{"compound": "Dy2Cr2C3", "space_group": "C2/m", "method": "DFT-r2SCAN", "(ρλ)_max (worst transport axis) [×10⁻¹⁶ Ω m²]": 52.1}